| compound | case | functional | remark | O 1s binding energy shift without final-state effects, relative to the O average in the defect-free film [eV] | O 1s binding energy shift without final-state effects, relative to the same atom in the absence of the defect [eV] |
|---|---|---|---|---|---|
| amorphous oxide with a metal composition of In:Ga:Zn = 10:1:1 | O atom (neighbours Zn at 1.92 Å (which has 5 O), In at 2.08 Å (5 O), In at 2.33 Å (6 O), In at 2.34 Å (3 O); 3.54 Å from the defect) at an O vacancy with one H 2.1 Å away (charge -1; as H on metal; the missing O was bonded to 3 In and 1 Zn; the metals nearest to the vacant site are In at 1.6 Å, In at 1.8 Å, Zn at 2.4 Å, In at 2.8 Å and In at 3.5 Å) | r2SCAN meta-GGA | not checked against measurements; a learned potential made the glass; it may ionize in a larger cell; metals trap two of the electrons, and in HSE06 such forms are almost never as stable as charge +1; without the cell's charged background, about 0.2 eV higher per unit of positive charge; with the core hole its sign may differ | -0.23 | -0.40 |
| amorphous oxide of In and Ga in the atomic ratio 1:5 | O atom (bonded to 3 Ga; 2.94 Å from the defect) at an O vacancy (charge +2; the missing O was bonded to 2 Ga; nearest metals Ga at 2.7 Å, Ga at 2.7 Å, Ga at 2.9 Å, Ga at 2.9 Å and Ga at 3.4 Å) | r2SCAN meta-GGA | not checked against measurements; a learned potential made the glass; includes a lasting rearrangement of the glass; without the cell's charged background, about 0.2 eV higher per unit of positive charge; with the core hole its sign may differ | 0.09 | -0.32 |
| amorphous oxide with a metal composition of In:Ga:Zn = 2:1:3 | O atom (bonded to 2 In and 2 Zn; 3.74 Å from the defect) at interstitial H (charge -1; as a hydroxyl; nearest metals Zn at 2.4 Å, Ga at 2.5 Å, Ga at 2.5 Å, Ga at 2.6 Å and Zn at 3.3 Å) | r2SCAN meta-GGA | not checked against measurements; a learned potential made the glass; metals trap two of the electrons, and in HSE06 such forms are almost never as stable as charge +1; includes a lasting rearrangement of the glass; without the cell's charged background, about 0.2 eV higher per unit of positive charge; with the core hole its sign may differ | 0.07 | 0.09 |
| amorphous oxide with a metal composition of In:Ga:Zn = 1:2:1 | O atom (neighbours Ga at 1.86 Å (which has 5 O), Ga at 1.87 Å (4 O), Zn at 1.92 Å (4 O); 3.73 Å from the defect) at interstitial H (charge -1; as H on metal; nearest metals Zn at 1.6 Å, Ga at 1.9 Å, Ga at 3.0 Å, Ga at 3.1 Å and Ga at 3.2 Å) | r2SCAN meta-GGA | not checked against measurements; a learned potential made the glass; usually not the lowest form at this charge; without the cell's charged background, about 0.2 eV higher per unit of positive charge; with the core hole its sign may differ | -0.54 | -0.42 |